First-principles data

crystal; system; method; remark; result
fully strained (unrelaxed in-plane) epitaxial Pd layer on Mg(0001); 2-ML overlayer; r2SCAN+rVV10; -; "work function 5.06 eV; shortest distance from the first layer to substrate Mg 2.60 Å; magnitude of the top layer's Hirshfeld spin moment per atom 0.00 μB; top layer's d-band centre relative to the Fermi level -1.16 eV"
low-density a-InGaZnO4 (ρ = 4.75 g/cm³); "In atom (bonded to 5 O; to 4 O without the defect; 3.06 Å from the defect) at interstitial H (charge +1; as a hydroxyl; nearest metals Zn at 2.6 Å, Zn at 2.6 Å and In at 3.1 Å)"; r2SCAN; "such values missed their lab check, which had only other elements; a learned potential made the glass"; "quadrupole coupling C_Q of ¹¹⁵In -319 MHz; field-gradient asymmetry η 0.85"
t-phase Hf0.5Zr0.5O2 (P42/nmc) with 12.5% Yb (cation-site basis) and 3.12% compensating O vacancies (O-site basis); no applied stress, one SQS realization with cell contents Hf14Zr14Yb4O62; LDA; the same calculation in r2SCAN+rVV10 missed its lab check; energy relative to the polar Pca21 phase -29.7 meV per formula unit
a-Si3N4 surface bearing 4.3 NH2 groups and 4.3 NH groups per nm²; "dicarbonyl(methylcyclopentadienyl)(nitrosyl)molybdenum adsorbed on a full inhibitor layer of acetic acid (bound by AcOH + NH2* → C2H3O2* + NH3; 4.3 per nm²), 1.16 nm² periodic slab model"; transition-state theory on ωB97M-V//r2SCAN+rVV10; "not checked against measurements; one patch of a glass that a learned potential made; the slab has a lower form; with estimated vibrations"; "Arrhenius activation energy of molecular desorption (250 °C) 0.90 eV; log10 of the rate constant of molecular desorption in s⁻¹ (150 °C) 7.1; log10 of the rate constant of molecular desorption in s⁻¹ (250 °C) 9.2; log10 of the rate constant of molecular desorption in s⁻¹ (350 °C) 10.6"